[r2SCAN molecular dynamics] clean Si(100)-p(2×2) with buckled dimers, one impact of a neutral 25 eV Ar atom, incident 75° off normal, on a line 0.90 Å from Si at the top and 1.96 Å from Si 0.7 Å below the top, slab at 0 K, depth measured down from the highest host atom, negative above it (remark: one trajectory, not a mean): kinetic energy of the substrate at t = 152.1 fs = 1.41 eV, kinetic energy of the substrate at t = 194.3 fs = 2.03 eV
[r2SCAN molecular dynamics] bare Ru(0001), one impact of a neutral 25 eV O atom, incident along the normal, aimed at a point 0.1 Å from the highest Ru atom, on a line that passes 0.10 Å from Ru at the top and 1.48 Å from Ru 2.0 Å below the top, slab at 0 K, depths below the host's highest atom, negative above it (remark: the pseudopotentials make the closest collision's repulsion too high; one trajectory, not a mean): kinetic energy of the substrate at t = 0.5 fs = 0.00 eV, kinetic energy of the substrate at t = 4.1 fs = 0.00 eV, kinetic energy of the substrate at t = 7.6 fs = 0.02 eV, kinetic energy of the substrate at t = 11.9 fs = 1.24 eV, kinetic energy of the substrate at t = 12.5 fs = 2.80 eV, kinetic energy of the substrate at t = 17.8 fs = 11.24 eV